Simulation summary

Task: estimate the r2SCAN meta-GGA result for the (201) surface of MnFe6Co (space group P4/mmm).
Answer: surface energy 2.50 J/m2

Task: estimate the r2SCAN meta-GGA result for the antiperovskite Ni3ZnN (211) surface (NM calculation).
Answer: surface energy 1.89 J/m2